Calculations on La substituting for B (La_B) in zinc-blende BP in F-43m (charge state 0, optimized geometry with off-center La) with DFT-r2SCAN yield an off-center displacement of La of 0.72 Å.
Calculations on La substituting for Ga (La_Ga) in 3C-GaP (charge-neutral) with DFT-r2SCAN yield an off-center displacement of La of 0.00 Å.
With DFT-r2SCAN, we obtain for La at a substitutional site (La_C) in C in Fd-3m (charge state -1) an off-center displacement of La of 0.00 Å.
With DFT-r2SCAN, we obtain for La substituting for C (La_C) in 4H-SiC in P6_3mc (4H polytype, hexagonal C site, charge state -1, La relaxed off-center) an off-center displacement of La of 0.65 Å.